Calculated properties

r²SCAN+rVV10 run on Ra3SnSe3S in Cmc2_1 finished: conduction-band density of states effective mass = 1.01 m0, electron effective mass in the lightest direction = 0.43 m0, heaviest principal electron mass = 2.60 m0, CB to CB+1 separation ΔE at the CBM k-point = 0.20 eV, hole density-of-states effective mass = 2.35 m0, smallest principal effective mass of holes = 0.90 m0
DFT-r2SCAN run on cuprous bromide-IV finished: conduction-band density of states effective mass = 0.27 m0, electron effective mass in the lightest direction = 0.27 m0, heaviest principal electron mass = 0.30 m0, CB to CB+1 separation ΔE at the CBM k-point = 3.11 eV, hole density-of-states effective mass = 3.07 m0, smallest principal effective mass of holes = 1.41 m0 [experimental value: CuBr (F-43m): electron mass = 0.28 m_e (from exciton shifts and reduced mass 0.23, exciton band shift ratio), hole mass = 1.4 m_e (weighted average)]
r²SCAN+rVV10 run on vacancy-ordered double perovskite Rb2HfCl6 in Fm-3m finished: conduction-band density of states effective mass = 7.54 m0, electron effective mass in the lightest direction = 2.02 m0, heaviest principal electron mass = 2.02 m0, CB to CB+1 separation ΔE at the CBM k-point = 0.00 eV, hole density-of-states effective mass = 7.72 m0, smallest principal effective mass of holes = 1.99 m0
r²SCAN+rVV10 run on Zr2N2ICl in R3m finished: conduction-band density of states effective mass = 2.87 m0, electron effective mass in the lightest direction = 0.56 m0, CB to CB+1 separation ΔE at the CBM k-point = 1.22 eV, hole density-of-states effective mass = 2.17 m0, smallest principal effective mass of holes = 0.46 m0, energy separation between the highest and second-highest valence bands at the VBM k-point = 0.00 eV